Calculated properties

Crystal & System & Functional & Ru-N distance (reacting bond in the first reactant) [Å] & Ru-N Mayer bond order (reacting bond in the first reactant) & Hirshfeld charge on the Ru in the first reactant [e] & H-Cl distance (reacting bond in the second reactant) [Å] & H-Cl Mayer bond order (reacting bond in the second reactant) \\
\hline
the gas-phase protolysis Ru(Me-amd)2(CO)2 + HCl → Ru(Me-amd)Cl(CO)2 + HMe-amd & HMe-amd: N,N'-dimethylacetamidine, Me-amd: N,N'-dimethylacetamidinate & ωB97X-D3(BJ) & 2.09 & 1.02 & 0.42 & 1.28 & 0.99 \\